Computed values

Q: What does r²SCAN give for the V_Al–I complex in RuAl (ruthenium aluminide) (space group Pm-3m, No. 221) (I adjacent to 8 Ru and 6 Al) (remark: not checked against measurements; the lowest interstitial has a host atom off its site, which may take a high barrier to reach; the small cell strains the interstitial, raising its energy; the lone vacancy reconstructs, with one Ru atom moved from its own site to a site of Al)?
A: The E_b of interstitial I to the vacancy (no ZPE, E_b > 0 for attraction) is 8.76 eV and the interstitial I–vacancy binding energy including zero-point energy (positive = attractive) is 8.76 eV.